{"compound": "(11-20)-oriented SiGe surface", "space_group": "No. 156", "system": "6.0 Å thick hydrogen-passivated film", "method": "LDA", "remark": "doubtful: it includes the strain energy of another functional's geometry", "E_surf with the bulk solid and H2 molecules as reference states [J/m^2]": 0.174}
{"compound": "lonsdaleite (C)", "system": "(10-11) surface, 8.7 Å thick hydrogen-passivated film", "method": "optB88-vdW", "remark": "doubtful: it includes the strain energy of another functional's geometry", "E_surf with the bulk solid and H2 molecules as reference states [J/m^2]": -0.651}
{"compound": "(10-10)-oriented 4H-Ge surface", "space_group": "No. 194", "system": "3.5 Å thick hydrogen-passivated film", "method": "r2SCAN", "E_surf with the bulk solid and H2 molecules as reference states [J/m^2]": 0.266}
{"compound": "(110)-oriented 3C-SiC surface", "system": "15.5 Å thick hydrogen-passivated film", "method": "PBEsol+D3", "remark": "doubtful: it includes the strain energy of another functional's geometry", "E_surf with the bulk solid and H2 molecules as reference states [J/m^2]": 0.038}
{"compound": "(10-10)-oriented hexagonal diamond Si surface", "space_group": "No. 194", "system": "16.6 Å thick hydrogen-passivated film", "method": "revTPSS", "remark": "doubtful: it includes the strain energy of another functional's geometry", "E_surf with the bulk solid and H2 molecules as reference states [J/m^2]": 0.122}
{"compound": "(100)-oriented Si3GeSn2 surface", "space_group": "No. 44", "system": "6.1 Å thick hydrogen-passivated film", "method": "LDA", "remark": "doubtful: it includes the strain energy of another functional's geometry", "E_surf with the bulk solid and H2 molecules as reference states [J/m^2]": 0.042}
{"compound": "SnGe", "space_group": "P-6m2", "system": "(0001) surface, 21.6 Å film, hydrogen-capped", "method": "PBEsol", "remark": "doubtful: it includes the strain energy of another functional's geometry", "E_surf with the bulk solid and H2 molecules as reference states [J/m^2]": 0.406}
{"compound": "(11-20)-oriented SnGeSi4 surface", "space_group": "No. 156", "system": "8.1 Å thick hydrogen-passivated film", "method": "PBE", "E_surf with the bulk solid and H2 molecules as reference states [J/m^2]": 0.114}